[PBEsol] (010)-oriented monoclinic AlBi2ScO6 surface in No. 14, film 11.2 angstroms in thickness: ionisation energy = 5.58 eV
[rev-vdW-DF2] In5GaAs3Sb3 in Cm, neutral Sb vacancy (next to 4 In), 36-atom cell: calculated gap between the highest occupied and lowest unoccupied levels = 0.000 eV
[LDA] (001)-oriented monoclinic CoRh4 surface in No. 12, film 5.6 angstroms in thickness: net magnetic moment μ = 0.46 Bohr magnetons per atom
[HSE06] monoclinic Sn8Te5S3 in No. 8: calculated band-gap energy = 0.80 eV
[HSE06] Sc5Bi3S in P63/mcm: C33 = 129.5 GPa, C44 = 39.13 GPa, ν_VRH = 0.262
[r2SCAN+SOC] orthorhombic ZnHgCd2Te4 in No. 25, neutral Cd on the Zn site, 32-atom supercell, elemental reference states (remark: doubtful: it includes the strain energy of another functional's geometry): defect formation enthalpy ΔH_f = -0.05 eV
[PBEsol] orthorhombic Rh2MoW in No. 25: density of electronic states g(E) within roughly 0.4 eV on either side of the Fermi level = 0.765 states/eV per atom
[PBEsol] monoclinic RhCuCa3O6 in No. 15, neutral O self-interstitial, 44-atom supercell, elemental reference states: defect formation enthalpy ΔH_f = 0.92 eV
[PBEsol+D3] monoclinic Al3In2P5 in No. 8, neutral In on the P site (site 5 of 5), 30-atom supercell, elemental reference states (remark: doubtful: it includes the strain energy of another functional's geometry): defect formation enthalpy ΔH_f = 3.91 eV
[HSE06+BSE] (100)-oriented orthorhombic SnGeSSe surface in No. 59, film 4.0 angstroms in thickness: electron–hole binding energy of the lowest direct excitonic state = 0.658 eV, lowest bright exciton energy = 1.485 eV
[r²SCAN] trigonal VMg2I6 in No. 162, 2D sheet, 2-layer-thick film: net magnetic moment μ = 0.33 Bohr magnetons per atom
[HISS] orthorhombic Al8Cu3Ag2 in No. 65: density of electronic states g(E) within roughly 0.4 eV on either side of the Fermi level = 0.208 states/eV per atom
[HSE06] (010)-oriented orthorhombic Nb3AsP2 surface in No. 43, film 7.1 angstroms in thickness (remark: doubtful: the gap is so narrow that the bands may be crossed or inverted): calculated minimum vertical band gap = 0.036 eV
[HSE06] (100)-oriented tetragonal WTa2ZrC4 surface in No. 119, film 6.7 angstroms in thickness (remark: doubtful: it includes the strain energy of another functional's geometry): surface energy = 1.51 J/m^2
[r²SCAN] triclinic Sn4Cu5Au in No. 1, neutral Cu self-interstitial, 30-site supercell: density of electronic states g(E) within roughly 0.4 eV on either side of the Fermi level = 0.303 states/eV per atom
[HSEsol] (11-20)-oriented trigonal Nb2ZrHfN4 surface in No. 156, film 6.1 angstroms in thickness: density of electronic states g(E) within roughly 0.2 eV on either side of the Fermi level = 0.441 states/eV per atom
[PBEsol] HfZr4Co5 in P4/mmm, Sc substituting for Zr (site 1 of 2), 1 in 16: energy of substitution = -0.23 eV
[r2SCAN+rVV10] PdAuIn2 in Fm-3m, (110) surface, 9.4 Å film: surface energy = 0.82 J/m^2
[AM05] trigonal SnIrCa in No. 157, neutral vacant Ir site (next to 6 Ca and 3 Sn), 27-atom supercell, elemental reference states (remark: doubtful: it includes the strain energy of another functional's geometry): defect formation enthalpy ΔH_f = 0.22 eV
[SevenNet-0 (machine-learned potential)] tetragonal Ga4Rh in No. 114 (remark: doubtful: it relaxed to a cell whose proportions differ from the given one's by over 8%): atomic volume = 17.2 A^3/atom
[PET-OMat-S (machine-learned potential)] Mg4Pt2PdAu in R-3m (remark: without LO-TO splitting): maximum zone-center phonon frequency (no LO-TO splitting) = 288 1/cm
[optB86b-vdW] Ti3NbGe5Si3 in P2, Cu substituting for Ge (next to 4 Ge, 1 Nb, 5 Si and 4 Ti), 1 in 15 (remark: doubtful: it includes the strain energy of another functional's geometry): energy of substitution = 0.83 eV
[HISS+SOC] Cs2RuO2Cl4 in I4/mmm: calculated band-gap energy = 4.03 eV
[HSEsol] monoclinic Sn2GaY2 in No. 12: calculated band-gap energy = 0.00 eV